Calculated properties

Al<sub>8</sub>P<sub>5</sub>Sb<sub>3</sub> (Pm) (+1.5% biaxial strain parallel to (010)) was studied in GGA-PBEsol, where its calculated smallest direct gap equals 0.415 eV. Within DD-RSH-CAM, chalcopyrite CdGeP2 (I-42d) (-0.5% uniaxial strain along [001]) is found to have a calculated smallest direct gap of 1.649 eV. When CdGeP2 (chalcopyrite, I-42d) is measured, the band gap is 1.72 eV (300 K, direct, undoped).